Calculated properties

GdO6RuSr2 (P21/c) by r²SCAN (remark: not the ground state) => largest spin moment on one atom 6.750 μB
monoclinic fergusonite lutetium niobate, substitutional Re on the Lu site (Re_Lu), 1 out of 4 by r²SCAN (remark: doubtful: two programs disagree under PBEsol) => largest spin moment on one atom 1.234 μB
(10-10)-oriented CmCl3 surface (P63/m), 6.4 Å thin film by HSE => largest spin moment on one atom 6.781 μB
FeLaO6SnSr (Pc) by GGA-PBEsol (remark: not the ground state) => largest spin moment on one atom 3.879 μB
NiV2O6 (nickel metavanadate) (Amm2) by GGA-PBEsol => largest spin moment on one atom 1.493 μB
F6GaRu (R-3) by r²SCAN => largest spin moment on one atom 0.734 μB
O7Si2SrV (P21/m) by LDA+U => largest spin moment on one atom 1.042 μB
CoSeBr (Pmmn), sheet, 2 layers by HISS (remark: doubtful: the run may have ended in a false, metastable or unconverged electronic or spin state) => largest spin moment on one atom 0.689 μB
FeLa2LiO6 (R-3) by LDA+U (remark: not the ground state) => largest spin moment on one atom 2.909 μB
CdHg3ZnS5 (Cm), neutral Hg-on-S antisite (site 1 of 5), 30-atom cell by GGA-PBEsol => largest spin moment on one atom 0.009 μB
F2Ra2Te (I4/mmm), substitutional As on the Te site (As_Te), 1 out of 5 by r²SCAN (remark: doubtful) => largest spin moment on one atom 0.679 μB
C2MnO6 (R-3) by MS-B86bl => largest spin moment on one atom 2.799 μB
(010)-oriented Ag3LiO6Ru2 surface (C2/m), 4.4 Å thin film by HSE => largest spin moment on one atom 0.442 μB
cubic perovskite potassium nickel trifluoride by TPSS => largest spin moment on one atom 1.606 μB; vs observed: ordered moment 1.9 μB (perovskite, for Ni, neutron diffraction)
I6KMnSb (P312) by r2SCAN+rVV10 => largest spin moment on one atom 4.644 μB
Cl2O2Os (I4/mmm), sheet, 2-layer by rVV10 (remark: doubtful: the cells may be in different spin or electronic states, so their differences needn't come from the stated change) => largest spin moment on one atom 0.000 μB
LiNd2O3H (Immm) by HSE => largest spin moment on one atom 2.831 μB
Ba3HfMnO9Ti (P3m1) by LDA+U => largest spin moment on one atom 2.982 μB
delafossite CuAlO2 (R-3m), Ta substituting for Cu, 25% Ta by r²SCAN (remark: doubtful) => largest spin moment on one atom 0.560 μB
CuO3S (C2/m) by r2SCAN+D4 => largest spin moment on one atom 0.616 μB
NiCN2 (nickel carbodiimide) (Cmcm), substitutional O on the N site (O_N), 1 out of 16 by HSE12s (remark: doubtful) => largest spin moment on one atom 1.697 μB
SmRhO3 (Pnma) by WC => largest spin moment on one atom 5.127 μB
Ca6TiO8 (Fm-3m), N substituting for O (5-fold site), 6.25% N by LAK (remark: doubtful: the cells may be in different spin or electronic states, so their differences needn't come from the stated change) => largest spin moment on one atom 0.583 μB
(11-20)-oriented CrLiSe2 surface (R-3m), 11.0 Å thin film by HSE => largest spin moment on one atom 3.201 μB